DFT results

r²SCAN with a full core hole gives an O atom (neighbours Ga at 1.88 Å (which has 4 O), Zn at 1.97 Å (4 O), Zn at 2.01 Å (3 O), Zn at 2.03 Å (4 O); 3.19 Å from the defect) at an O vacancy (charge +2; the missing O was bonded to 2 Ga and 1 Zn; nearest metals Zn at 2.3 Å, Ga at 2.9 Å, Ga at 2.9 Å, Zn at 3.0 Å and Zn at 3.2 Å) in gallium zinc oxide (amorphous, 1 Ga per 5 Zn) (convolved with a 1 eV broadening function, energies calibrated on the observed peak of ZnO) (remark: not checked against measurements; a learned potential made the glass; includes a lasting rearrangement of the glass) a peak absorption cross section at the oxygen K edge (1st peak out of 3) of 1.10 Mb, a σ_peak (O K-edge, 2nd of 3 peaks) of 0.79 Mb and an O K-edge NEXAFS cross section at the 3rd of 3 maxima of 0.76 Mb. ωB97M-V//ωB97X-D3(BJ) gives the gas-phase dissociation Mg(SiMe3)Cl → MgCl + SiMe3 (remark: not checked against measurements) a bond dissociation energy D_0 of 2.53 eV. r²SCAN+rVV10 predicts that polar o-phase HfO2 (Pca2_1) doped with Sr on 3.12% of cation sites, with 1.56% of the O sites vacant for charge compensation and a further 1.56% vacant uncompensated (fully relaxed, one Hf31SrO62 special quasirandom structure (SQS), single-domain, x_1 along the long axis and x_3 along P, with P referenced to fluorite) (remark: not checked against measurements) has an e33 piezoelectric coefficient of -1.46 C/m², an e31 piezoelectric coefficient of -1.35 C/m², an e32 piezoelectric coefficient of -1.45 C/m², an e15 piezoelectric coefficient of -0.20 C/m² and an e24 piezoelectric coefficient of 0.59 C/m². HSE06 ΔSCF on r²SCAN+rVV10 geometries gives a surface O atom (bonded to H and Hf, and to Ti of the adsorbate; 0.3 Å below the adsorbate-free surface's top heavy atom) beside intact adsorbed Ti(OMe)4 on amorphous HfO2 with 6.7 OH per nm² (coverage 0.84 per nm²) (remark: its lab check passed, but had no case like this; one small patch, and a learned potential made the glass; a bond of the surface opens) an O 1s core-level binding energy (CLBE, from the surface's pre-adsorption vacuum level, aligned to one measured peak) of 536.33 eV and an O 1s BE shift from the substrate signal of 1.98 eV. ωB97M-V//r²SCAN+rVV10 gives ZrCl4 on the α-quartz SiO2(10-10) surface with a vicinal silanol density of 7.6 per nm² (intact molecule, surface coverage 0.76 nm^-2) (remark: the same calculation in r2SCAN+rVV10 missed its lab check) an Ead (negative values indicate attraction to the surface) of -1.06 eV. LAK on r²SCAN geometries predicts that an O atom (bonded to 1 In and 2 Ga at 1.84 to 2.15 Å) in indium gallium oxide (amorphous, 1 In per 1 Ga) (defect-free quenched configuration #7) (remark: such values missed their lab check; a learned potential made the glass) has an oxygen-17 quadrupolar coupling C_Q of 4.84 MHz. PBEsol ΔSCF on r²SCAN+rVV10 geometries gives a C atom (in a molecule with no bond to the surface; bonded to 3 H and C; one of 4 alike) of intact adsorbed SiH3(NiPr2) on bare Rh(111) (coverage 1.01 per nm²) (remark: not checked against measurements; at best metastable, as a reacted form is lower) a C 1s CLS (reference: C bonded to 3 H and C in SiH3(NiPr2) gas, adsorbate-free surface WF added) of -1.18 eV. r²SCAN+rVV10//rev-vdW-DF2 predicts that SiF3(a) → SiF2(a) + F(a) on the Pt(111) facet (remark: the same calculation in rev-vdW-DF2 missed its lab check) has a transition-state energy relative to the adsorbed reactant of 1.76 eV.